Calculated properties

Cs$_2$RbWF$_6$ (Fm$\bar{3}$m) / EV93 / average DOS within approximately ±0.2 eV of the Fermi level 1.644 states/eV per atom
Zr$_5$Co (P4/mmm), +1.5% [100]/[001] shear strain / r2SCAN+rVV10 / average DOS within approximately ±0.2 eV of the Fermi level 1.050 states/eV per atom / total energy per atom referenced to zero strain 0.705 meV per atom / σ$_{shear}$ 0.725 GPa
HfZrLiZn (P4mm) / SCAN+rVV10 / average DOS within approximately ±0.2 eV of the Fermi level 0.974 states/eV per atom / mean Fermi velocity ⟨v$_F$⟩ 2.457 10⁵ m/s
Ag2In (Cmcm) / optB88-vdW / average DOS within approximately ±0.2 eV of the Fermi level 0.276 states/eV per atom
HfTiSi (P4/nmm) / HSE06 hybrid DFT / average DOS within approximately ±0.2 eV of the Fermi level 0.618 states/eV per atom / isotropic shear modulus μ (Hill approximation) 75.10 GPa / aggregate Young's modulus Y (VRH) 192.6 GPa / elastic stiffness coefficient c$_{11}$ 196.8 GPa / elastic stiffness coefficient c$_{12}$ 123.8 GPa / elastic stiffness coefficient c$_{13}$ 96.98 GPa
AuNiSn (P4/nmm) / r2SCAN meta-GGA / average DOS within approximately ±0.2 eV of the Fermi level 0.582 states/eV per atom / Drude ħω_p (rms average over x, y and z) 6.005 eV / ab-plane unscreened plasma frequency 5.906 eV / c-axis Drude plasma frequency 6.199 eV / bulk resistivity × MFP, directional mean 9.425 10⁻¹⁶ Ω m² / product of resistivity and electron mean free path in the ab plane 9.358 10⁻¹⁶ Ω m²
epsilon-tricobalt nitride, -0.75% [0001] uniaxial strain / DFT-LDA / average DOS within approximately ±0.2 eV of the Fermi level 1.331 states/eV per atom / spin polarization around the Fermi energy -37.34 % / maximum site-projected spin moment 0.767 Bohr magnetons
Ti$_3$LiAl$_2$ (Cmmm) / DFT (PBEsol) / average DOS within approximately ±0.2 eV of the Fermi level 1.066 states/eV per atom / isotropic shear modulus μ (Hill approximation) 41.44 GPa / aggregate Young's modulus Y (VRH) 108.8 GPa / Drude ħω_p (rms average over x, y and z) 3.856 eV / bulk resistivity × MFP, directional mean 10.72 10⁻¹⁶ Ω m² / Poisson's ratio from the Hill-averaged bulk and shear moduli 0.313